With rVV10, we obtain for C6H5BrN2 [P-1, #2] (remark: doubtful) an electron effective mass m* of 5.53 mₑ.
Calculations on CdZn4S2Se3 [R3m, #160] (biaxial ε_∥ = +2.4%, (0001) plane) with optPBE-vdW yield an electron effective mass m* of 0.11 mₑ.
With LAK, we obtain for a 2D form of ScSb3Se4Te2 (in-plane uniaxial ε = +2%, ⊥ shortest lattice translation) (remark: doubtful) an electron effective mass m* of 0.22 mₑ.
Calculations on C4MnNS5 [C2/c, #15] (under 1 GPa pressure) with rVV10 yield an electron effective mass m* of 1.96 mₑ.